Calculated properties

With DFT (r2SCAN), we obtain for cristobalite-type boron phosphate [I$\bar{4}$] (uniaxial strain ∥ [110]: -1.5%) a low-frequency dielectric constant of 4.8.
With RPBE, we obtain for Ag2AuSn [P3m1] (+1.5% biaxial strain in the (0001) plane) a theoretical E$_{g}$ of 0.00 eV.
With DFT (LDA), we obtain for a two-dimensional (2D) nanosheet of vanadium disulfide (+0.75% in-plane uniaxial strain perpendicular to the shortest lattice vector) a density of electronic states g(E) within roughly 0.2 eV on either side of the Fermi level of 0.770 states/eV per atom, a strain energy of 0.462 meV/atom and a 2D uniaxial stress σ (positive in tension) of 0.765 N/m.
With DFT (PBE), we obtain for TiMoN$_{2}$ [P$\bar{6}$m2] an atomic volume of 9.9 Å³/atom.